Computed values

Formula  Symmetry  Theory  Atomic volume [Å³ per atom]
Pb2FeSbO6  #5  r2SCAN  14.0